First-principles data

- Sn5Au6Pr3 in Pmmn, #59: r²SCAN crystallographic density Dx 11.19 g/cm³, formation energy with respect to competing phases -10 meV per atom, total DOS at the Fermi energy 0.35 per eV per atom
- UCo2Ge2 in I4/mmm: r²SCAN maximum on-site magnetic moment 2.30 μB, Js 0.04 T, magnitude of the spin polarization at the Fermi level 11 %, energy advantage of parallel spin alignment over the best alternative arrangement -69 meV per magnetic atom
- Pd2TlSe3(0001) in R-3m, #166: r2SCAN+rVV10 surface energy σ 0.24 J/m^2
- Ba–S complex in Al6Ga30N36: HSE06 momentum matrix elements and transition energies electron radiative capture coefficient 0.759 10⁻¹³ cm³/s
- Pd2BaLi2 in I4/mmm, #139: r²SCAN average volume per atom 21.4 Å3/atom
- SiNF in R-3m, #166: r2SCAN+D4 crystallographic density Dx 2.95 g/cm³
- Si-wadeite (potassium tetrasilicate): DD-r2SCANH calculated bandgap 9.01 eV
- cotunnite-type CaH2 in Pnma: r²SCAN donor level depth EC − ED (hydrogenic model) 149.06 meV, hydrogenic donor radius 4.4 Å, total (electronic + ionic) dielectric constant ε0 for screening of a point charge 10.9
- BaLu3Ir4 in P4/mmm: r²SCAN average volume per atom 20.1 Å3/atom
- gamma''-Ni3Nb(001) in I4/mmm, #139, NM calculation: r2SCAN+rVV10 surface energy σ 2.94 J/m^2
- Ni3GaBi2 in R-3m, (01-18) surface, no spin: r²SCAN E_vac − EF 4.33 eV
- Li4Sc5Po6Te4 in P-3m1: r2SCAN+rVV10 average volume per atom 27.7 Å3/atom